DFT results

cubic boron phosphide, Au replacing B
functional: r2SCAN meta-GGA
nearest-neighbour Au–P distance, charge state -1: 2.21 angstrom
gold displacement from the lattice site in the -1 charge state: 0.12 angstrom